{"compound": "cesium silver scandium fluoride (Cs2AgScF6)", "space_group": "Fm-3m", "method": "r2SCAN shifted to the HSE06 gap", "threshold energy for direct absorption of 10 per micrometer [eV]": 7.69, "direct absorption coefficient at 589 nm [per μm]": 0.00, "ideal solar cell efficiency for a 0.5 μm thick absorber with direct absorption only [%]": 0.0}
{"compound": "rubidium copper tantalum sulfide (Rb2CuTaS4)", "space_group": "Fddd", "method": "r2SCAN+rVV10", "main component V_zz of the EFG tensor at S [×10²¹ V/m²]": 4.39, "η of the EFG at S": 0.17, "magnitude of the S quadrupole coupling constant [MHz]": 7.36, "highest zero-field quadrupole resonance frequency of the S nuclei [MHz]": 3.70}
{"compound": "lithium thallium aluminum oxide (Li2TlAlO4)", "space_group": "I-42m", "method": "DFT-r2SCAN", "thallium 6s occupation number per atom": 0.8, "band center ε_6s − E_VBM of occupied Tl states [eV]": -4.89, "thallium 6p occupation number per atom": 0.8, "band center ε_6p − E_VBM of occupied Tl states [eV]": -2.26, "aluminum 3p occupation number per atom": 0.7, "band center ε_3p − E_VBM of occupied Al states [eV]": -2.56}
{"compound": "PtP2O7", "space_group": "P21/c", "method": "DFT-r2SCAN", "rigidity modulus [GPa]": 48.3, "Young's modulus [GPa]": 123, "Poisson ratio": 0.27, "ρ [g/cm³]": 5.02, "bulk modulus (K) [GPa]": 85.2, "universal elastic anisotropy index": 1.9, "expt.": "PtP2O7 (phase not stated): density 4.85 g/cm³"}
{"compound": "MgPd3Au3 intermetallic", "space_group": "P63/m", "method": "DFT-r2SCAN", "reflectance (λ = 450 nm) [%]": 54, "reflectance (λ = 550 nm) [%]": 59, "reflectance (λ = 633 nm) [%]": 62, "reflectance (λ = 650 nm) [%]": 63}
{"compound": "copper indium phosphide (Cu5InP)", "space_group": "P4/mmm", "method": "DFT-r2SCAN", "second-order elastic constant C11 [GPa]": 193, "second-order elastic constant C12 [GPa]": 86.7, "second-order elastic constant C13 [GPa]": 103, "second-order elastic constant C33 [GPa]": 176, "second-order elastic constant C44 [GPa]": 50.0, "second-order elastic constant C66 [GPa]": 44.4}
{"compound": "Nd2MgSnO6", "space_group": "P21/c", "method": "DFT-r2SCAN", "density of states effective mass for electrons [m₀]": 0.50, "effective density of states in the conduction band at room temperature [per cm³]": 8.8e+18, "energy difference between the first and second conduction bands [eV]": 0.93, "effective mass of a hole (m*_h) [m₀]": 5.7, "hole DOS effective mass [m₀]": 9.4, "effective density of states in the valence band at room temperature [per cm³]": 7.3e+20}
{"compound": "calcium tantalum molybdenum oxide (Ca2TaMoO6)", "space_group": "C2/m", "method": "r2SCAN+U", "average on-site plus induced spin moment μ_s per Mo [μB]": 3}